Calculated properties

transition-state theory on HSE06-D3(BJ)//r2SCAN+rVV10 gives the reaction O-H* + MoO2(acac)2 → O-MoO2(acac)* + Hacac (MoO2(acac)2 = bis(acetylacetonato)dioxomolybdenum) on β-Si₃N₄(0001) surface terminated with 6.0 OH nm⁻² and 6.0 NH nm⁻² (1.50 nm² cell, gas at 10 Pa) (remark: r2SCAN+rVV10 missed its lab check on sticking probabilities; the slab has a lower form) a log10 of the site-normalized net reaction rate in s⁻¹ at 150 °C, with competing channels neglected of 3.6, a log10 of the site-normalized net reaction rate in s⁻¹ at 250 °C, with competing channels neglected of 3.3, a log10 of the site-normalized net reaction rate in s⁻¹ at 350 °C, with competing channels neglected of 2.3 and a log10 of the site-normalized net reaction rate in s⁻¹ at 450 °C, with competing channels neglected of 1.6.
transition-state theory on rev-vdW-DF2//r2SCAN+rVV10 predicts that the reaction O-[C3H9Si]* + Ru(acac)2(CO)2 → O-Ru(acac)(CO)2* + [C3H9Si]acac (Ru(acac)2(CO)2 = bis(acetylacetonato)dicarbonylruthenium) at a full inhibitor layer of (dimethylamino)trimethylsilane (bound by SiMe3(NMe2) + H* → SiC3H9* + C2H7N; 2.8 per nm²) on amorphous SiO2 with 4.1 OH per nm² (1.45 nm² cell, gas at 10 Pa) (remark: not checked against measurements; from a constrained structure, not a true saddle; one patch of a glass that a learned potential made; the final products' energy is unknown; the slab has a lower form; with estimated vibrations) has a log10 of the site-normalized net reaction rate in s⁻¹ at 150 °C, with competing channels neglected of -44.0, a log10 of the site-normalized net reaction rate in s⁻¹ at 250 °C, with competing channels neglected of -36.4 and a log10 of the site-normalized net reaction rate in s⁻¹ at 350 °C, with competing channels neglected of -31.2.
transition-state theory on optB88-vdW//r2SCAN+rVV10 gives the reaction C4H7O* + H2O → butanal + OH* at a full inhibitor layer of butanal (bound by butanal → C4H7O* + ½ H2; 3.8 per nm²) on clean ruthenium (0001) surface (1.57 nm² cell, gas at 10 Pa) (remark: r2SCAN+rVV10 missed its lab check on layers' densities and losses; includes a rearrangement of the surface; the loss may only thin the layer) a log10 of the site-normalized net reaction rate in s⁻¹ at 150 °C, with competing channels neglected of -1.5, a log10 of the site-normalized net reaction rate in s⁻¹ at 250 °C, with competing channels neglected of -1.1, a log10 of the site-normalized net reaction rate in s⁻¹ at 350 °C, with competing channels neglected of -0.9 and a log10 of the site-normalized net reaction rate in s⁻¹ at 450 °C, with competing channels neglected of -0.7.
transition-state theory on r2SCAN+rVV10 predicts that the reaction HfCp(NMe2)3 → C11H22HfN3* + H* (by C-H scission; HfCp(NMe2)3 = (cyclopentadienyl)tris(dimethylamido)hafnium) at a full inhibitor layer of methanethiol (bound by MeSH → CH3S* + ½ H2; 6.1 per nm²) on clean copper (111) surface (1.48 nm² cell, gas at 10 Pa) (remark: not checked against measurements; assumes that the H is carried off; other bonds change too; the inhibitors move aside, over an unknown barrier; with estimated vibrations) has a log10 of the site-normalized net reaction rate in s⁻¹ at 150 °C, with competing channels neglected of -18.8, a log10 of the site-normalized net reaction rate in s⁻¹ at 250 °C, with competing channels neglected of -15.7 and a log10 of the site-normalized net reaction rate in s⁻¹ at 350 °C, with competing channels neglected of -13.6.
transition-state theory on rev-vdW-DF2//r2SCAN+rVV10 predicts that the reaction O-H* + HfCp(NMe2)3 → O-Hf(C5H5)(NMe2)2* + HNMe2 (HfCp(NMe2)3 = (cyclopentadienyl)tris(dimethylamido)hafnium) at a full inhibitor layer of butyl(dimethylamino)dimethylsilane (bound by SiMe2(nBu)(NMe2) + H* → SiC6H15* + C2H7N; 2.5 per nm²) on amorphous HfO2 with 6.7 OH per nm² (1.19 nm² cell, gas at 10 Pa) (remark: not checked against measurements; from a constrained structure, not a true saddle; one patch of a glass that a learned potential made; the final products' energy is unknown; with estimated vibrations) has a log10 of the site-normalized net reaction rate in s⁻¹ at 150 °C, with competing channels neglected of -77.1, a log10 of the site-normalized net reaction rate in s⁻¹ at 250 °C, with competing channels neglected of -63.7 and a log10 of the site-normalized net reaction rate in s⁻¹ at 350 °C, with competing channels neglected of -54.6.
transition-state theory on optB88-vdW//r2SCAN+rVV10 gives the reaction HfI4 → HfI3* + I* at a full inhibitor layer of pyridine (bound by pyridine → C5H4N* + ½ H2; 4.7 per nm²) on clean tungsten (110) surface (1.48 nm² cell, gas at 10 Pa) (remark: not checked against measurements; from a constrained structure, not a true saddle; the inhibitors move aside, over an unknown barrier; the product can fall back, so it assumes a further step that takes 1 s; with estimated vibrations) a log10 of the site-normalized net reaction rate in s⁻¹ at 150 °C, with competing channels neglected of -17.2, a log10 of the site-normalized net reaction rate in s⁻¹ at 250 °C, with competing channels neglected of -16.6 and a log10 of the site-normalized net reaction rate in s⁻¹ at 350 °C, with competing channels neglected of -16.3.
transition-state theory on rev-vdW-DF2//r2SCAN+rVV10 predicts that the reaction O-H* + Hf(OtBu)4 → O-Hf(OtBu)3* + tBuOH (Hf(OtBu)4 = tetrakis(tert-butoxo)hafnium) on a-Al₂O₃ with an OH site density of 7.2 sites/nm² (2.22 nm² cell, gas at 10 Pa) (remark: this method missed its lab check on sticking probabilities; an approximate top, which may be no true saddle; includes a surface proton's move; one patch of a glass that a learned potential made; other bonds change too; the slab has a lower form) has a log10 of the site-normalized net reaction rate in s⁻¹ at 150 °C, with competing channels neglected of 4.1, a log10 of the site-normalized net reaction rate in s⁻¹ at 250 °C, with competing channels neglected of 4.0, a log10 of the site-normalized net reaction rate in s⁻¹ at 350 °C, with competing channels neglected of 2.6 and a log10 of the site-normalized net reaction rate in s⁻¹ at 450 °C, with competing channels neglected of 1.0.